Computed values

crystal & system & method & remark & result \\
\hline
amorphous In-Zn oxide (In:Zn = 1:5) & Zn atom (bonded to 4 O and 1 H; to 5 O without the defect; 1.92 Å from the defect) at interstitial H (charge -1; as H on metal; nearest metals Zn at 1.7 Å, Zn at 1.9 Å, In at 2.5 Å, Zn at 2.6 Å and Zn at 2.7 Å) & LAK on r2SCAN geometries & such values missed their lab check; a learned potential made the glass; usually not the lowest form at this charge & quadrupole coupling C_Q of ⁶⁷Zn 21.2 MHz \\
non-crystalline InGaZnO$_4$ & Zn atom (neighbours O at 1.93, 1.98 and 2.02 Å; H at 1.66 Å; nearest metal Ga at 2.89 Å; 1.66 Å from the defect) at interstitial H (charge -1; as H on metal; nearest metals Zn at 1.7 Å, Zn at 1.7 Å, Ga at 2.2 Å, In at 2.8 Å and In at 3.0 Å) & r2SCAN meta-GGA & such values missed their lab check; a learned potential made the glass; usually not the lowest form at this charge & quadrupole coupling C_Q of ⁶⁷Zn 15.9 MHz; field-gradient asymmetry η 0.53 \\
amorphous In-Ga-Zn oxide (In:Ga:Zn = 2:1:1) & Zn atom (bonded to 4 O; 3.08 Å from the defect) at an O vacancy (charge +2; the missing O was bonded to 1 In and 2 Ga; nearest metals In at 2.0 Å, Ga at 2.6 Å, Ga at 2.7 Å, Zn at 3.1 Å and Zn at 3.3 Å) & LAK on r2SCAN geometries & such values missed their lab check; a learned potential made the glass & quadrupole coupling C_Q of ⁶⁷Zn 22.9 MHz \\
amorphous In-Ga-Zn oxide (In:Ga:Zn = 5:1:3) & Zn atom (bonded to 4 O; 2.57 Å from the defect) at interstitial H (charge -1; as a hydroxyl; nearest metals Zn at 2.5 Å, Zn at 2.6 Å, Zn at 2.6 Å, In at 2.9 Å and In at 2.9 Å) & r2SCAN meta-GGA & such values missed their lab check; a learned potential made the glass; metals trap two of the electrons, and in HSE06 such forms are almost never as stable as charge +1; includes a lasting rearrangement of the glass & quadrupole coupling C_Q of ⁶⁷Zn -18.7 MHz; field-gradient asymmetry η 0.67 \\
amorphous indium gallium zinc oxide with an atomic ratio of In:Ga:Zn = 1:3:2 & Zn atom (bonded to 4 O at 1.89 to 2.14 Å), melt-quench model no. 4, without defects & r2SCAN with semicore states & such values missed their lab check; a learned potential made the glass & quadrupole coupling C_Q of ⁶⁷Zn -32.8 MHz \\
amorphous indium gallium zinc oxide with an atomic ratio of In:Ga:Zn = 2:1:2 & Zn atom (bonded to 5 O; 3.77 Å from the defect) at interstitial H (charge +1; as a hydroxyl; nearest metals In at 2.5 Å, Ga at 2.7 Å, In at 2.7 Å, In at 2.9 Å and Ga at 2.9 Å) & r2SCAN meta-GGA & such values missed their lab check; a learned potential made the glass & quadrupole coupling C_Q of ⁶⁷Zn 26.4 MHz; field-gradient asymmetry η 0.53 \\
amorphous indium gallium zinc oxide with an atomic ratio of In:Ga:Zn = 5:1:6 & Zn atom (bonded to 4 O; 2.60 Å from the defect) at interstitial H (charge -1; as a hydroxyl; nearest metals Zn at 2.4 Å, Ga at 2.5 Å, Zn at 2.6 Å, In at 2.8 Å and In at 3.0 Å) & r2SCAN meta-GGA & such values missed their lab check; a learned potential made the glass; it may ionize in a larger cell; metals trap two of the electrons, and in HSE06 such forms are almost never as stable as charge +1 & quadrupole coupling C_Q of ⁶⁷Zn -15.0 MHz; field-gradient asymmetry η 0.58 \\
amorphous indium gallium zinc oxide with an atomic ratio of In:Ga:Zn = 1:3:6 & Zn atom (bonded to 4 O at 1.93 to 2.07 Å), melt-quench model no. 1, without defects & LAK on r2SCAN geometries & such values missed their lab check; a learned potential made the glass & quadrupole coupling C_Q of ⁶⁷Zn -17.8 MHz \\